Computed values

a-InGaO (In:Ga = 1:1), H atom (of a hydroxyl; nearest O at 0.982 and 1.77 Å; its O has Ga at 2.01 Å (which has 5 O), In at 2.13 Å (5 O), In at 2.44 Å (6 O)) at interstitial H (charge -1; as a hydroxyl; nearest metals Ga at 2.3 Å, Ga at 2.5 Å, In at 2.6 Å, Ga at 2.6 Å and In at 2.9 Å) by LAK on r2SCAN geometries (remark: such values missed their lab check, which had only other elements; a learned potential made the glass; metals trap two of the electrons, and in HSE06 such forms are almost never as stable as charge +1; includes a lasting rearrangement of the glass) => C_Q (e²qQ/h) of ²H 0.228 MHz, EFG tensor asymmetry 0.06
Ta(NMe2)5 adsorbed on fluorinated anatase TiO2(101), with 5.2 terminal F and 5.2 bridging F per nm², intact molecule, surface coverage 0.86 nm^-2 by r2SCAN+rVV10 (remark: the gap nearly closes, so it's sensitive to the cell and method) => E_def(surface) 0.79 eV, deformation energy of the adsorbate 0.86 eV, E_int between the deformed adsorbate and surface -3.36 eV, E_ads,nl (nonlocal dispersion part of the adsorption energy) -0.82 eV
hydroxylated wurtzite ZnO(10-10) slab with surface densities of 3.0 terminal OH, 3.0 bridging OH and 3.0 H2O per nm², Cl atom (bonded to Zn of the surface; accepting 2 H bonds from O) of reacted SiMe3Cl (split into C3H10OSi (with OH from the slab, with no bond to the surface) and Cl (on Zn)), coverage 0.75 × 10¹⁴ cm⁻² by r2SCAN+rVV10 (remark: other products may be lower) => chlorine–zinc bond distance to the surface 2.24 Å, minimum H-to-acceptor distance in H-bonds accepted from oxygen donors 2.26 Å, z − z(top heavy atom of the adsorbate-free surface) 0.6 Å
monoclinic Ga2O3, sulfur-carbon pair (SO–CO), charge +1, spin 1/2, on the O site with 3 Ga at a mean 1.91 Å and the O site with 3 Ga at a mean 1.91 Å, about C1 symmetry, nucleus: Ga with 5 O at 1.92 to 2.09 Å and 1 S at 2.35 Å, 3.32 Å from the atom with the most spin by r2SCAN on HSE06 geometries (remark: this charge is never the stable one) => ⁶⁹Ga nuclear quadrupole coupling eQV_zz/h 7.33 MHz, local spin population from Voronoi analysis 0.011 electrons
F/NH-terminated β-Si3N4(0001) (6.0 F/nm², 6.0 NH/nm²), reaction Si* + F* + iPrOH(g) → Si(OiPr)* + HF(g) at a top Si atom (originally bonded to 3 N and 1 F), periodic surface cell, 1.50 nm² in area by ωB97M-V//r2SCAN+rVV10 (remark: not checked against measurements) => reaction energy of the ligand's uptake 0.16 eV
OH-terminated α-cristobalite SiO2(101) with 4.9 single Si-OH groups per nm², band of the antisymmetric C-H stretch of CH3 bonded to O (2 modes per cell) at the reacting site after the step O-HfCl3* + MeOH → O-HfCl2(OMe)* + HCl (earlier: HfCl4 binds at O-H and loses Cl as HCl), computational cell 1.6 nm² in area by rev-vdW-DF2 (remark: not checked against measurements; the product may have lower forms) => infrared intensity per cell for polarization perpendicular to the surface 8.0 km/mol
baddeleyite-type HfO2, oxygen divacancy (VO–VO), 4-fold Hf-coordinated O site (mean distance 2.20 Å) and 3-fold Hf-coordinated O site (mean distance 2.08 Å), total magnetic moment 1 μB for q = +1 and 0 μB for q = 0 by DD-r2SCAN => mass-weighted lattice relaxation ΔQ between the +1 and 0 charge states 2.97 amu^½ Å, ΔR_max between charge states +1 and 0 0.15 Å
Si, sulfur-indium pair (SSi–InSi), N↑ − N↓ equivalent to 0 μB at q = +1 and 1 μB at q = 0 by DD-r2SCAN => mass-weighted lattice relaxation ΔQ between the +1 and 0 charge states 1.18 amu^½ Å, ΔR_max between charge states +1 and 0 0.08 Å
hafnon (HfSiO4), fluorine-boron pair (FO–BSi), charge +1, spin 1/2, about Cs symmetry, nucleus: Si with 4 O at 1.62 to 1.63 Å, 3.2 Å from the atom with the most spin by PBEsol on HSE06 geometries => local spin population from Voronoi analysis -0.001 electrons
ZnO (space group P63mc) doped with 1.2×10²¹ cm⁻³ As (2.78% of the Zn sublattice), periodic charge-neutral dopants, lattice of the undoped crystal from r2SCAN, site point group m, no spin-orbit coupling by HSE06 on r2SCAN geometries (remark: not checked against measurements; another form is close in energy, and other methods may prefer it) => energy of the lowest VBM-derived level in the doped crystal relative to the undoped VBM -0.032 eV, spectral weight carried by the lowest component of the split valence band maximum 41 %, energy of the second-lowest VBM-derived level in the doped crystal relative to the undoped VBM 0.028 eV, spectral weight carried by the second-lowest component of the split valence band maximum 38 %
In-O bond breaking by HCl(aq) in In2O3 modeled as an In(OH)F(H2O)-OIn(OH)2(H2O) cluster, 3 extra explicit H2O, [preassociated etchant] = 1 M, via initial coordination of the entering group to the metal by ωB97M-V/SMD//B3LYP-D4 (remark: this method missed its lab check; the metal has fewer neighbors than in many solids, so may react far more easily than its film; the metal may hold too few waters; ωB97M-V's barriers on metals are below measured ones; forms with a further bridge, which can be much lower, were left out) => free energy of activation ΔG_act (25 °C, max. rise from reactants or any prior minimum) 39.8 kJ mol⁻¹, log10 of the per-bond transition state theory rate in s⁻¹ at 25 °C with 1 M preformed etchant complex 5.8
zircon (ZrSiO4), hydrogen-vacancy pair (H_{i}–v_{O}), charge 0, spin 1/2, about Cs symmetry, nucleus: Si with 4 O at 1.63 Å, 3.62 Å from the atom with the most spin by DD-PBE0 on HSE06 geometries (remark: this charge is never the stable one) => local spin population from Voronoi analysis 0.007 electrons
La interstitial in a-Ta3N5, Fermi energy at midgap by PBEsol on r2SCAN geometries (remark: not checked against measurements; a learned potential made the glass) => charge state with the lowest formation energy 3 e
Mo impurity at the Σ27 (115)/[1-10] symmetric tilt grain boundary in fcc Cu, substitutional solute on the Cu site, 1.0 atoms nm⁻² by DFT-LDA (remark: may depend on the cell's size; the functionals differ on the solute's moment) => magnetic moment of the Mo solute 0.00 μB
K_Pd substitutional defect in amorphous Pd80Si20, averaged over the different sites by RPBE on r2SCAN geometries (remark: not checked against measurements; a learned potential made the glass) => substitution energy with bulk K and bulk Pd as reference states 2.22 eV
amorphous GeO2, reaction Ge-O + HCl → Ge-Cl + H-O of one molecule with one Ge-O bond, at one 1.74 Å bond picked as typical, with the attacked Ge bonded to 4 O, and the leaving O to 2 Ge at an angle of 127° to the bond, in the product by r2SCAN+rVV10 (remark: a learned potential made the glass; the attacked bond doesn't fully break) => Ge–O distance for the scissile bond (attacked to departing atom) 1.99 Å, distance between the attacked Ge and the Cl of the molecule 2.27 Å, distance between the Cl of the molecule and the transferred H 3.64 Å, r(leaving O···transferred H) 0.98 Å
Si0.5Ge0.5(100)-(2×1), with one H on each dimer atom, band of the twist of CH2 bonded to C and N (3 modes per cell) at the reacting site after the step Si-H* + Hf(NEtMe)4 → Si-Hf(NEtMe)3* + HNEtMe, 1.2 nm² cell by DFT (PBEsol) (remark: one random arrangement of the alloy; the product may have lower forms) => ω_harm (intensity-weighted mean) 1277 cm-1
cubic BN (F-43m) with C/(C+B) = 1.56% (1.3×10²¹ cm⁻³), ordered neutral dopants, r2SCAN lattice parameters of the pristine host, site symmetry 3m, spin-orbit coupling neglected by TASK on r2SCAN geometries (remark: not checked against measurements) => energy shift of the lowest minority-spin split CBM level relative to the undoped host -0.356 eV, spectral weight of the lowest minority-spin CBM-derived level 26 %, dopant-induced shift ΔE of the second-lowest sublevel of the minority-spin conduction-band edge 0.026 eV, minority-spin spectral weight of the second-lowest CBM sublevel 66 %, shift upon doping of the third-lowest split CB-edge level, spin-minority 0.931 eV, spectral weight of the third-lowest component of the split conduction band edge, spin minority 7 %
c-boron nitride, B-site Cu, charge 0, spin 1, about C2v symmetry by DD-PBE0 on HSE06 geometries => total spin population on the B atoms 0.01 electrons, total spin population on the Cu atoms 0.80 electrons, total spin population on the N atoms 1.19 electrons
a-InZnO (In:Zn = 5:1), Zn atom (bonded to 5 O; to 4 O without the defect; 2.69 Å from the defect) at an O vacancy with one H 2.8 Å away (charge -1; as H on metal; the missing O was bonded to 2 In and 1 Zn; the metals nearest to the vacant site are In at 1.8 Å, Zn at 1.9 Å, In at 2.5 Å, Zn at 2.7 Å and In at 3.6 Å) by r2SCAN meta-GGA (remark: such values missed their lab check; a learned potential made the glass; it may ionize in a larger cell; metals trap two of the electrons, and in HSE06 such forms are almost never as stable as charge +1) => QCC C_Q for Zn-67 -15.0 MHz, EFG tensor asymmetry 0.62
monoclinic ZrO2 (P21/c), interstitial Ta by DD-RSH-CAM (remark: a lower state may be missing; spin-orbit coupling matters here, and is left out; less sure for a partly filled d or f shell; this method missed its lab check) => (+/0) donor level above the valence band 5.21 eV, (+/0) donor level below the conduction band 1.12 eV
GaAs, lithium-carbon pair (Li_{i}–C_{As}), charge 0, C3v symmetry, local vibrational mode: the 2nd highest of 4, 2-fold degenerate by r2SCAN meta-GGA => wave number within the harmonic approximation 518 cm-1, vibrational wavenumber in the harmonic approximation using a cell with 64 sites and a single k point 534 cm-1, harmonic frequency with ¹³C substituted for ¹²C at the defect C atom 499 cm-1
Si-Si bond cleavage by aqueous HF in the Si(OH)3-Si(GeH3)3 cluster model of SiGe, associative pathway, 3 additional explicit waters, etchant concentration 1 mol/L by ωB97M-V/C-PCM//B3LYP-D4 (remark: this method missed its lab check) => ΔG(separated reactants → product complex) at 25 °C -86.8 kJ mol⁻¹
clean AlAs(110), reaction GaCl3(g) → GaCl2* + Cl* (dissociative adsorption; GaCl2 goes to the As atom and Cl to the Al atom) at two bonded surface atoms (bare Al and bare As), 1.36 nm² cell by rev-vdW-DF2//r2SCAN+rVV10 (remark: r2SCAN+rVV10 missed its lab check on barriers; the saddle may be that of another motion) => energy barrier relative to the adsorbed reactants 0.63 eV, transition-state energy relative to the separated reactants -1.90 eV